DFT results

ZrO2 in the polar orthorhombic Pca2_1 structure with Gd replacing 12.5% and Ge replacing 6.25% of the cations, charge-balanced by vacancies on 3.12% of the O sites (mechanically free, single Zr26Gd4Ge2O62 SQS, monodomain, long axis as 1, polarization as 3, sign of P taken from the fluorite reference) was studied in r2SCAN+rVV10 (remark: not checked against measurements; the polar phase is strongly distorted), where its e31 equals 1.17 C m⁻², its e32 equals -0.57 C m⁻², its e15 equals 0.11 C m⁻² and its e24 equals 0.73 C m⁻².
vacancy-compensated Er-doped Pca2₁ Hf0.5Zr0.5O2, Er on 12.5% of cation sites and vacancies on 3.12% of O sites (mechanically free, single Hf14Zr14Er4O62 SQS, monodomain, long axis as 1, polarization as 3, sign of P taken from the fluorite reference) was studied in HSE06 (remark: not checked against measurements), where its e31 equals -0.17 C m⁻², its e32 equals -0.99 C m⁻², its e15 equals 0.16 C m⁻² and its e24 equals 0.66 C m⁻².